| crystal | space group | case | method | remark | free-to-bound emission linewidth at 0 K (electron capture in charge state +1) [eV] |
|---|---|---|---|---|---|
| orthorhombic HfO2 | Pca21, orthorhombic | point defect O_i, N↑ − N↓ equivalent to 1 μB at q = +1 and 0 μB at q = 0 | HSE06 hybrid DFT | one charge is never the lowest (negative U); such values missed their lab check | 0.56 |